Computed values

PBEsol run on rhombohedral InO8Sc3Zn2 [R-3m] (remark: without LO-TO splitting) finished: top zone-centre optical mode = 610 cm^-1
PBEsol run on trigonal N4TaVZr2 [P3m1] (remark: without LO-TO splitting) finished: top zone-centre optical mode = 664 cm^-1